{"formula": "Pd4La3Sb4", "sg": "Immm", "xc": "r2SCAN meta-GGA", "volume per atom [A^3/atom]": 24.7}
{"formula": "Pa3Y3Ge2Si9", "sg": "Pmma", "xc": "r2SCAN meta-GGA", "incompressibility [GPa]": 109}